orthorhombic Ta5WRu6 (Immm, orthorhombic) | r2SCAN-L (remark: doubtful: it includes the strain energy of another functional's geometry) | energy of formation: -0.32 eV/atom
trigonal Nb2MoSe2Te4 (P3m1, trigonal) | rVV10 | energy of formation: -0.37 eV/atom
trigonal Ba6PtNi (P-31c, trigonal) | PET-OMat-S (machine-learned potential) | shear modulus (Hill average): 7.17 GPa | Young's modulus (Hill average): 18.14 GPa | elastic constant C11: 21.71 GPa | elastic constant C12: 8.60 GPa | elastic constant C13: 7.36 GPa | elastic constant C33: 25.64 GPa
Ga3Bi (P63/mmc), (0001) surface, 4.6 Å film | r2SCAN-L | calculated band gap: 0.00 eV
(0 1 0)-oriented orthorhombic Mg2CdS2Se surface (Cmc2_1, orthorhombic), t_film = 10.7 Å | HISS | ionization energy: 7.14 eV
(11-20)-oriented rhombohedral FrLuSe2 surface (R-3m, rhombohedral), t_film = 4.1 Å | DFT (r2SCAN) | surface energy: 0.30 J/m2
monoclinic K3BAs2 (C2/c, monoclinic), Te dopant on an As site, on 1 of 8 sublattice sites | DFT (r2SCAN) | substitution energy: 0.56 eV
HfCoAl2 (P4/mmm), neutral B interstitial, 32-atom cell, from the pure elements | DFT (r2SCAN) | defect formation energy: 0.47 eV
monoclinic Sn3Se3S (P2_1/m, monoclinic), sheet, 1-layer slab | hybrid DFT (HSE06) | ionization energy: 5.16 eV
hexagonal Au2Ga2Sn (P6_3/mmc, hexagonal), Si dopant on a Ga site, on 1 of 12 sublattice sites | BLYP | density of states within about 0.4 eV of the Fermi level: 0.338 states/eV per atom
YGeS (I4/mmm), (100) surface, 7.5 Å film | DFT (PBEsol) | work function: 4.72 eV
monoclinic Zr2VN2 (C2/m, monoclinic) | MACE-MPA-0 (machine-learned potential) | energy of formation: -1.33 eV/atom
(1 0 1)-oriented tetragonal NaTlO2 surface (I4_1/amd, tetragonal), t_film = 8.5 Å | WC | ionization energy: 4.56 eV
cubic NbIrCu4 (F-43m, cubic), Pd dopant on a Cu site, on 1 of 16 sublattice sites | hybrid DFT (HSE06) (remark: doubtful: it includes the strain energy of another functional's geometry) | substitution energy: 0.20 eV
monoclinic Co4Ni2Pt3Cu (Cm, monoclinic) | hybrid DFT (HSE06) (remark: doubtful: it includes the strain energy of another functional's geometry) | energy of formation: -0.23 eV/atom
hexagonal plutonium trihydride (PuH3) (P6_3/mmc, hexagonal), C dopant on a H site (9-fold site), doped with 16.7% carbon | DFT (PBEsol) (remark: not the ground state) | lattice constant a: 3.545 Å | lattice constant c: 6.038 Å | mean distance from the doped site to its 9 nearest neighbours: 2.272 Å | change in volume per atom: -14.05 %